First-principles data

DFT-r2SCAN run on TaIrGe [F-43m], +2.4% biaxial strain in the (110) plane finished: atomic volume = 18.3 A^3/atom
PBEsol+D3 run on CdI2-type SiS2, uniaxial strain ∥ [11-20]: +0.75% finished: theoretical band gap E_g = 1.15 eV
vdW-DF-cx run on TeS2 [C2], +3.6% biaxial strain in the (100) plane (remark: doubtful: it relaxed to a cell whose proportions differ from the given one's by over 8%) finished: strain energy = 10.70 meV/atom, average in-plane stress (tensile positive) = 1.984 GPa
DFT-PBEsol run on MgScGa6 [P4/mmm] finished: formation energy from the elements = -0.29 eV per atom